Calculated properties

| Formula | Symmetry | Theory | Heat of formation [eV atom⁻¹] |
|---|---|---|---|
| YScF6 | P-3m1, no. 164 | SevenNet-l3i5+D3(BJ) (machine-learned potential) | -4.02 |